Computed values

We ran r²SCAN on the (100) surface plane of tetragonal LiGaSi2As4 [I-42m, tetragonal] and found that its surface energy is 0.65 J/m2.
We ran r²SCAN on orthorhombic CaLa2Bi2HfO4 [Amm2, orthorhombic] and found that its energy of formation is -2.71 eV/atom.
When hexagonal Nb2BAs [P6_3/mmc, hexagonal] is calculated with r²SCAN, the density is 7.56 g/cm³, the energy above competing phases is 20 meV/atom, the cohesive energy is 6.26 eV/atom and the states at Fermi level is 0.29 per eV per atom.
When monoclinic SrYbZn2O4 [P2_1/c, monoclinic] is calculated with r²SCAN, the density is 7.41 g/cm³, the energy above competing phases is 124 meV/atom and the cohesive energy is 4.60 eV/atom.
We ran r²SCAN on orthorhombic Sc6O5N [Pmmm, orthorhombic] and found that its energy of formation is -3.01 eV/atom.
When tetragonal AgCuZnAlSe4 [I-4, tetragonal] is calculated with r2SCAN+rVV10, the volume is 22.6 Å³/atom.
We ran r²SCAN on RbIn5Se8 [C2/m] (no spin) and found that its density is 5.31 g/cm³ and its cohesive energy is 3.13 eV/atom.
We ran r²SCAN on trigonal CaBi2O6 [P-31m, trigonal] and found that its density is 6.94 g/cm³, its energy above competing phases is 28 meV/atom and its cohesive energy is 4.11 eV/atom.
When BeNiAs2O7 [P1] is calculated with r2SCAN+U, the energy of formation is -1.58 eV/atom.
We ran HSE on BaSr2Ge3O9 [P-1] and found that its net moment is 0.00 μB/atom.
We ran r2SCAN with the gap of HSE06, with independent particles on tetragonal ordered PtSe0.25S0.75 [P-4m2, tetragonal] and found that its film's extinction coefficient k at 193 nm is 1.38 and its film's refractive index n at 193 nm is 2.25.
When the (0001) surface plane of hexagonal Nb2BSe [P6_3/mmc, hexagonal] is calculated with r²SCAN, the work function is 4.99 eV.
When rhombohedral Pd2Cd [R-3m, rhombohedral] is calculated with rev-vdW-DF2, the net moment is 0.00 μB/atom.
When KNbTe2 [P21/m] is calculated with r2SCAN+rVV10, the bulk modulus is 46 GPa.
We ran r2SCAN+rVV10 on the (101) surface plane of orthorhombic CsDy3Se5 [Pnma, orthorhombic] (remark: 4f levels left out) and found that its ionization energy is 4.02 eV.
We ran DFT-LDA on hexagonal Na2Pd3B [P6/mmm, hexagonal] and found that its density is 6.29 g/cm³, its energy above competing phases is 76 meV/atom and its states at Fermi level is 0.27 per eV per atom.
We ran r²SCAN on rock salt FeN and found that its largest atomic moment is 3.58 μB, its magnetisation is 0.00 T and its lead of parallel spins over the best other order is -62 meV per magnetic atom.
We ran HSE on monoclinic ordered CsIn0.5Al0.5Se2 [C2/c, monoclinic] and found that its computed band gap is 2.85 eV.
We ran r2SCAN, for the best-conducting or the mean polarisation on tetragonal LiTiO2 [I4_1/amd, tetragonal] (remark: above a zero of ε1 at 0.37 eV that is too damped to count) and found that its energy of the lowest plasmon for the best-conducting or the mean polarisation is 2.42 eV.
We ran r²SCAN on tetragonal Hf2Nb5Co [P4/mmm, tetragonal] and found that its density is 10.18 g/cm³, its energy above competing phases is 32 meV/atom, its cohesive energy is 6.27 eV/atom and its states at Fermi level is 1.17 per eV per atom.
We ran Boltzmann equation in r2SCAN+rVV10 on MgAlAsSe [R3m] (temperature: 300) and found that its mean lattice thermal conductivity at 300 K by the Boltzmann equation in r2SCAN is 27.35 W/(m K), its lattice thermal conductivity in r2SCAN with dispersion forces at 300 K in the worst direction is 20.7 W/(m K), its ratio of the best direction's lattice thermal conductivity to the worst's at 300 K by the Boltzmann equation in r2SCAN is 1.48, its mean width of the phonons, as a share of their frequency, at 300 K by the Boltzmann equation in r2SCAN is 0.49 % and its share of the lattice thermal conductivity that is tunnelling between modes at 300 K by the Boltzmann equation in r2SCAN is 0.26 %.
When cubic Y4C3 [I-43d, cubic] (temperature: 600, bands: hse06, carriers: holes, doping: 19) is calculated with derived from AMSET without the carriers' screening of phonons (r2SCAN's bands fitted to HSE06's, with spin-orbit coupling), and from the phonons' Boltzmann equation (r2SCAN), the peak figure of merit with holes at 600 K for the lattice scaled from 300 K is 0.37.
When cubic Nb2O3F3 [I2_13, cubic] is calculated with GGA-PBEsol, the resistivity times mean free path is 21.0 10⁻¹⁶ Ω m², the resistivity times mean free path, along the best axis is 21.0 10⁻¹⁶ Ω m², the resistivity times mean free path, along the worst axis is 21.0 10⁻¹⁶ Ω m² and the spin polarisation of the current, negative for the minority spin is 0.00 %.
We ran r2SCAN+U on hexagonal Tl2Mo4O13 [P6_3, hexagonal] and found that its shear modulus is 15 GPa and its Young's modulus is 39 GPa.